First-principles data

Zr5TaSi4 (space group P4/m), neutral Si vacancy, 30-atom cell, from the pure elements; r²SCAN+SOC (remark: doubtful: it includes the strain energy of another functional's geometry); E_form: 3.67 eV